Computed values

Formula	Space group	Theory	S-wave velocity of the polycrystalline material [km/s]	Debye temperature (elastic) [K]
CsH3Cd2S2O10	C2/m, monoclinic	GGA-PBEsol	2.144	304.3
KRb3Li4Te4	P-1	PBEsol+D4	1.763	187.7